Formula  Space group  System  Functional  Remark  Result
ZrC  No. 225  B hopping between interstitial positions, at the top of the highest barrier on the 3D diffusion pathway, 2 C neighboring B  r2SCAN  -  net Bader charge of boron 1.18 e; V_Bader(B) 4.2 Å³
ZrO2:(Sc,V) in the polar Pca2₁ phase, on 3.12% and 3.12% of cation sites respectively  -  σ = 0, Zr30ScVO64 SQS (one configuration), homogeneous P reversal through P4_2/nmc  LDA  not checked against measurements  energy difference between the reversed and initial states at fixed dopant positions -0.3 meV per formula unit; spontaneous polarization P_s (half the switched charge along c) 52.8 μC/cm2
ordered Hf0.5Zr0.5O2  No. 7  H_i–C_O complex, O position, neighbour shell 2 Hf + 1 Zr averaging 2.11 Å, spin moment 1 μB at q = 0, 0 μB at q = -1, metastable at q = -1  HSE06  one charge is never the lowest (negative U)  charge-state transition level (0/-1) referenced to the VBM 2.78 eV; charge-state transition level (0/-1) under the CBM 2.84 eV
amorphous In-Ga oxide (In:Ga = 1:5)  -  O atom (bonded to 3 Ga at 1.85 to 1.93 Å) (the higher in coupling of 2 such), defect-free, quenched sample 8  HSE06 on r2SCAN geometries  such values missed their lab check; a learned potential made the glass  C_Q(¹⁷O) 6.23 MHz
Pd-site Ga in amorphous Pd80Si20  -  site-averaged  r2SCAN  not checked against measurements; a learned potential made the glass; some hops end in hardly any well; only 1 site gave a value; sites were chosen for an easy hop of the host's atom  E_m (hop into adjacent Pd vacancy) 0.26 eV
Mo  Im-3m  cleavage through a sheet of Au on Mo sites in the (100) plane, 2.52 Au per nm² or 1 per 4 primitive cells of the plane, neutral cell, cut between atomic planes 1.58 Å apart  RPBE on rescaled r2SCAN geometries  not checked against measurements; may be of another magnetic state  W_sep(with Au) − W_sep(pure) per Au atom for rigid cleavage -2.75 eV; peak cohesive stress in unrelaxed cleavage, approximated by the stress at r2SCAN's peak-stress opening 31.5 GPa; peak traction change Δσ_max/σ_max,0 relative to the pure crystal (estimated at the r²SCAN peak opening) -15.2 %
zinc-blende BP  -  Co_i center, 1 × 10^20 defects per cm^3, each with charge +1 and 2 unpaired electrons, no phonon scattering by free carriers  r2SCAN + T-matrix and Boltzmann transport  this method missed its lab check on dopants that give free carriers; leaves out scattering by the defect's spin or reorientation  lattice contribution to the thermal conductivity at 200 K 282 W/m-K; lattice contribution to the thermal conductivity at 400 K 135 W/m-K; lattice contribution to the thermal conductivity at 600 K 95.6 W/m-K
otherwise H-terminated GaN(0001)  -  reaction H2O(g) + C2H5* → OH* + C2H6(g) (exchange with a surface group; the molecule's H atom bonds to the surface group's C atom, and the rest of the molecule stays on the surface) at a surface Ga atom, fractional H surface coverage 0.75, Ga-H at a neighbouring site, slab supercell with 1.05 nm² surface area per side  r2SCAN+rVV10  not checked against measurements  adsorption energy before reaction, E(adsorbed) − E(separated) -1.40 eV; energy of the separated products relative to the separated reactants -0.55 eV; reaction energy from separated reactants to adsorbed products, before desorption -1.06 eV; energy required to desorb the gaseous product 0.51 eV
aqueous cleavage of the Ge-Ge bond of GeH-Ge at a corner of a ten-atom cage cut from germanium and capped with H, as on a (111) face (a cluster model of germanium) by HF  -  3 additional explicit water molecules, 1 M etchant, dissociative pathway  LC-ωPBE-D3(BJ)/SMD//B3LYP-D4  this method missed its lab check; the change with temperature is unreliable; ωB97M-V's barriers for Ge and SiGe are far above those from measured etch rates  log₁₀(k_TST/s⁻¹) per bond (80 °C, [etchant] = 1 M) -14.8
clean Co(0001)  -  band of the antisymmetric Co-O stretch of O bonded to three Co and Mo (one mode per cell) at the reacting site after the step MoOCl4 → MoOCl3* + Cl*, lateral cell size 0.8 nm²  rev-vdW-DF2  the product may have lower forms  average length of the bonds undergoing the stretching vibration 1.977 Å
ZnInGaO$_4$  #160  B atom occupying a Zn lattice site, ordered model, q = +1, n$_{def}$ = 1×10²⁰ cm⁻³, without phonon-carrier scattering  PBEsol (partly with r2SCAN force constants) + T-matrix and Boltzmann transport  the same calculation in r2SCAN missed its lab check on dopants that give free carriers; the defect's scattering is probably a little low; the real, disordered material conducts heat much less well  average defect scattering rate of 1 THz phonons from the force-constant difference alone 0.58 ns⁻¹; average defect scattering rate of 1.5 THz phonons from the force-constant difference alone 5.1 ns⁻¹
Zn0.67Mg0.33O, layered hexagonal, buckling suppressed by constraint, In dopant on 4.17% and compensating V_cation on 2.08% of cation sites  -  cell and ions relaxed to zero stress, single Zn29Mg16In2O48 SQS cell  PBEsol  not checked against measurements  a lattice parameter 3.463 Å; c lattice parameter 4.366 Å
baddeleyite (ZrO2)  -  Sc_Zr–Cl_O complex, charge +1, spin 1/2, on the O site with 3 Zr at a mean 2.09 Å, about C1 symmetry, nucleus: Cl with 3 O at 2.40 to 2.73 Å, 1 Sc at 2.41 Å and 3 Zr at 2.54 to 3.09 Å, part of the defect, 2.4 Å from the atom with the most spin  PBEsol on HSE06 geometries  this charge is never the stable one  site spin magnetisation (Voronoi-cell integration) 0.153 electrons
I-doped CdTe (F-43m, 9.0×10²⁰ cm⁻³, 6.25% of Te sites substituted)  -  ordered array of charge-neutral dopants, undoped lattice constants from r2SCAN+rVV10  r2SCAN  the same calculation in HSE06 missed its lab check  change in the electron optical mass on including SOC (rigid bands of the undoped host filled with as many electrons) 1 %
BAs (space group F-43m) doped with C to 2.3×10²¹ cm⁻³ (6.25% substitution of B)  -  non-SOC calculation, ordered array of neutral impurities, host at its undoped r2SCAN lattice constants  LAK on r2SCAN geometries  not checked against measurements  Fermi level relative to the conduction band minimum of the undoped host at the same electron concentration with a jellium background 0.437 eV
MgO  -  V_O–Ti_Mg complex, charge 0, spin 1, about C4v symmetry, nucleus: Mg with 5 O at 2.09 to 2.11 Å, 4.08 Å from the atom with the most spin  r2SCAN on HSE06 geometries  -  e²qQ/h for ²⁵Mg 1.66 MHz; site spin magnetisation (Voronoi-cell integration) -0.047 electrons
gas-phase ion-pair formation e⁻ + Pt(MeCp)Me2(NH2) → Pt(MeCp)Me(NH2)⁺ + CH3⁻ + e⁻  -  -  B2GP-PLYP-D3(BJ)//ωB97X-D3(BJ)  not checked against measurements  thermochemical threshold at 0 K 8.01 eV
TiN(111)/m-HfO2(001)/TiN(111) stack  -  Hf atom (bonded to 6 O at 2.05 to 2.23 Å and 1 N at 2.17 Å; bonded to the added N; 2.7 Å into the monoclinic HfO2(001) from the electrode's outer plane) at interstitial N (1.4 Å outside the electrode's outer plane) in a stack  r2SCAN  one small model of the interface  Bader atomic charge Q_B(Hf) in the electronic ground state 2.58 e; electron gain on the core-hole atom in bands within about 1 eV of the Fermi level 0.71
(001) surface of SnF4  -  reaction Sn* + 4 F* + 2 THF(g) → Sn vacancy + SnF4(THF)2(g) at a top Sn atom (originally bonded to 6 F), lateral cell area of 1.65 nm²  HSE06-D3(BJ)//r2SCAN+rVV10  not checked against measurements  energy change of the overall reaction per etched atom 2.19 eV
defect complex of an oxygen vacancy and an added nitrogen atom near the a-La2O3/a-SiO2 heterointerface  -  1.8 angstroms inside the La2O3 (amorphous) from interface 1  r2SCAN  one site in one model; the defect moves or rebonds away from this site; a lower structure may be missing; not checked against measurements  reaction energy for defect passivation using N2 molecules as source or sink of atoms, Fermi level at the middle of the amorphous La2O3 band gap (exothermic negative) 1.80 eV; reaction energy of passivation by NH3 with release of 3/2 H2, Fermi level at midgap of amorphous La2O3 (negative = exothermic) 2.79 eV
single oxygen atom on the (100) face of silver  -  -  RPBE  the same calculation in r2SCAN+rVV10 missed its lab check on barriers  hopping barrier along the easiest diffusion direction 0.637 eV
gas-phase dissociative ionization e⁻ + Pd(OH)(hfac) → Pd(hfac)⁺ + OH + 2 e⁻  -  hfac: hexafluoroacetylacetonato  PBE0-D3(BJ)//ωB97X-D3(BJ)  not checked against measurements  thermochemical threshold at 0 K 10.98 eV
3C-SiC  F-43m  Co on Si's site, 3C polytype, charge 0, spin 1/2, about Cs symmetry, nucleus: Si with 4 C at 1.88 to 1.90 Å, 3.08 Å from the atom with the most spin, mean of 2 alike, the higher in isotropic coupling's size of 2 such  HSE06  the isotropic part lacks core polarization  ²⁹Si isotropic hyperfine coupling constant -11.4 MHz; silicon-29 dipolar hyperfine coupling constant (A∥ − A_iso)/2 -0.80 MHz
CH3CCHCCH(a) → CH3CCHC(a) + CH(a) at the Al-terminated Ni2Al3(10-11) surface  -  -  optB88-vdW//rev-vdW-DF2  the same calculation in rev-vdW-DF2 missed its lab check  E_TS − E_IS, with the adsorbed reactant as initial state 1.42 eV